Crystal & Case & Method & Remark & Distance r(Nb–Ge) to the nearest Ge (counting atoms neighbouring Nb or its initial position) [Å] & Nb–Ge bond-stretching force constant (closest Ge atom among the neighbours of Nb and of its original site) [eV/Å²] & Niobium–germanium separation (2nd closest Ge atom neighbouring Nb or its initial position) [Å] & Nb–Ge stretching force constant for the 2nd nearest Ge atom among the neighbors of Nb and of its initial site [eV/Å²] & Niobium–germanium separation for the 3rd to 5th closest Ge atoms in the combined coordination environment of Nb and its starting site [Å] & Nb–Ge stretching force constant for the 3rd to 5th nearest Ge among the neighbors of Nb and of its initial site [eV/Å²] \\
\hline
Ge & substitutional niobium, charge-neutral, 1 unpaired spin, Nb relaxed off-center to an interstitial-like position next to a vacancy & HSE & rough, as its electronic state depends on the k-points & 2.52 & 8.6 & 2.63 & 4.7 & 2.64 & 5.6 \\